Calculated properties

Within LAK, a 2D form of silver(I) fluoride (AgF) (-1% biaxial strain in its plane) is found to have an ionization potential of 5.24 eV.
Within HSEsol, a 2D form of SnInBiTe$_4$ (+1% uniaxial strain along a shortest lattice vector) (remark: doubtful) is found to have an ionization potential of 5.03 eV.